Computed values

formula & symmetry & theory & bandgap calculated with G0W0 [eV] \\
\hline
RaBON & R-3c & G0W0@r²SCAN & 4.20 \\
Ba$_{2}$SrBeO$_{4}$ & P$\bar{3}$c1, trigonal & G0W0@r²SCAN & 5.02 \\
K$_{2}$AlICl$_{4}$ & Pbcm, orthorhombic & G0W0@r²SCAN & 6.11 \\
NaLuP2S6 & C2 & G0W0@r²SCAN & 4.31 \\
Sr$_{3}$AlO$_{4}$F & Pnma, orthorhombic & G0W0@r²SCAN & 7.07 \\
Zn$_{3}$SnO$_{2}$F$_{6}$ & P2/m, monoclinic & G0W0@r²SCAN & 5.71 \\
W2Tc2O13 & P-1 & G0W0@r²SCAN & 2.65 \\
Tl$_{2}$Si$_{4}$O$_{9}$ & P6$_{3}$/m, hexagonal & G0W0@r²SCAN & 5.72 \\